DFT results

At the ωB97M-V/SMD//B3LYP-D4 with no outer waters level, the aqueous conversion of [Ce(C2H5O7P2)(OH)(H2O)5]⁻ (square antiprismatic, doublet, ligand bound by 2 phosphoryl O, protonated at alcohol O and phosphoryl O) to [Ce(C2H5O7P2)(OH)(H2O)4]⁻ (capped octahedral, doublet, ligand bound by 2 phosphoryl O, protonated at alcohol O and phosphoryl O) (balanced by liquid water; ligand, in any protonation state: 1-hydroxyethane-1,1-diphosphonate) (remark: not checked against measurements) shows a standard free energy change ΔG° at 25 °C of 2.7 kJ/mol.
According to LC-ωPBE-D3(BJ)/SMD//B3LYP-D4 with no outer waters, the aqueous conversion of [Y(C2H5O7P2)(OH)(H2O)6]⁻ (dodecahedral, singlet, ligand bound by 1 phosphoryl O, protonated at alcohol O and phosphoryl O) to [Y(C2H5O7P2)(OH)(H2O)5]⁻ (square antiprismatic, singlet, ligand bound by 2 phosphoryl O, protonated at alcohol O and phosphoryl O) (balanced by liquid water; ligand, in any protonation state: 1-hydroxyethane-1,1-diphosphonate) (remark: not checked against measurements) has a standard free energy change ΔG° at 25 °C of -13.4 kJ/mol.
At the r2SCAN-D4/SMD//B3LYP-D4 with no outer waters level, the aqueous conversion of [Cu(H2O)4]⁺ (tetrahedral, singlet) to [Cu(H2O)2]⁺ (linear, singlet) (balanced by liquid water) (remark: not checked against measurements) shows a standard free energy change ΔG° at 25 °C of 0.8 kJ/mol.
According to ωB97M-V/SMD//B3LYP-D4 with no outer waters, the aqueous conversion of [HfF2(OH)3(H2O)]⁻ (octahedral, singlet) to [HfF2(OH)3(H2O)2]⁻ (pentagonal bipyramidal, singlet) (balanced by liquid water) (remark: not checked against measurements) has a standard free energy change ΔG° at 25 °C of 29.2 kJ/mol.
At the r2SCAN-D4/SMD//B3LYP-D4 with no outer waters level, the aqueous conversion of [Hf(C2H3O2)2(OH)2(H2O)2] (pentagonal bipyramidal, singlet, ligand bound by 3 carboxyl O) to [Hf(C2H3O2)2(OH)2(H2O)2] (octahedral, singlet, ligand bound by 2 carboxyl O) (ligand, in any protonation state: acetate) (remark: not checked against measurements) shows a standard free energy change ΔG° at 25 °C of -3.6 kJ/mol.
At the r2SCAN-D4/SMD//B3LYP-D4 with no outer waters level, the aqueous conversion of [Co(C2H3N3)2(H2O)4]²⁺ (octahedral, quartet, ligand bound by 2 ring N, protonated at ring N ×2) to [Co(C2H3N3)2(H2O)3]²⁺ (trigonal bipyramidal, quartet, ligand bound by 2 ring N, protonated at ring N ×2) (balanced by liquid water; ligand, in any protonation state: 1,2,4-triazole) (remark: not checked against measurements) shows a standard free energy change ΔG° at 25 °C of 18.9 kJ/mol.
At the LC-ωPBE-D3(BJ)/SMD//B3LYP-D4 with no outer waters level, the aqueous conversion of [Ta(C4H5NO4)(OH)3] (distorted octahedral, singlet, ligand bound by 1 amine N and 2 carboxyl O) to [Ta(C4H6NO4)(OH)4(H2O)] (octahedral, singlet, ligand bound by 1 carboxyl O, protonated at amine N) (balanced by liquid water; ligand, in any protonation state: L-aspartate) (remark: not checked against measurements) shows a standard free energy change ΔG° at 25 °C of 31.9 kJ/mol.
According to PBE0-D3(BJ)/SMD//B3LYP-D4 with no outer waters, the aqueous conversion of [Co(C3H3O4)(H2O)5]⁺ (octahedral, quartet, ligand bound by 1 carboxyl O, protonated at carboxyl O) to [Co(C3H3O4)(H2O)4]⁺ (octahedral, quartet, ligand bound by 2 carboxyl O, protonated at carboxyl O) (balanced by liquid water; ligand, in any protonation state: malonate) (remark: not checked against measurements) has a standard free energy change ΔG° at 25 °C of 9.0 kJ/mol.
At the ωB97M-V/SMD//B3LYP-D4 with no outer waters level, the aqueous conversion of [Ti(OH)4(H2O)]⁻ (trigonal bipyramidal, doublet) to [Ti(OH)4]⁻ (tetrahedral, doublet) (balanced by liquid water) (remark: not checked against measurements) shows a standard free energy change ΔG° at 25 °C of 4.9 kJ/mol.
According to ωB97M-V/SMD//B3LYP-D4 with 12 explicit outer waters and a learned potential's vibrations, the aqueous conversion of [In(CN)(H2O)6]²⁺ (pentagonal bipyramidal, singlet, ligand bound by 1 C) to [In(CN)(H2O)5]²⁺ (octahedral, singlet, ligand bound by 1 C) (balanced by liquid water; ligand, in any protonation state: cyanide) (remark: not checked against measurements; unsure by about 10 kJ/mol) has a standard free energy change ΔG° at 25 °C of 3.0 kJ/mol.
According to ωB97M-V/SMD//B3LYP-D4 with no outer waters, the aqueous conversion of [Ru(C6H4O2)2(H2O)2]⁻ (octahedral, doublet, ligand bound by 4 phenolic O) to [Ru(C6H4O2)2]⁻ (square planar, quartet, ligand bound by 4 phenolic O) (balanced by liquid water; ligand, in any protonation state: catecholate) (remark: not checked against measurements) has a standard free energy change ΔG° at 25 °C of 38.6 kJ/mol.
At the LC-ωPBE-D3(BJ)/SMD//B3LYP-D4 with no outer waters level, the aqueous conversion of [Ce(C2H3O2)(OH)(H2O)5]⁺ (distorted dodecahedral, doublet, ligand bound by 2 carboxyl O) to [Ce(C2H3O2)(OH)(H2O)3]⁺ (pentagonal pyramidal, doublet, ligand bound by 2 carboxyl O) (balanced by liquid water; ligand, in any protonation state: acetate) (remark: not checked against measurements) shows a standard free energy change ΔG° at 25 °C of -9.5 kJ/mol.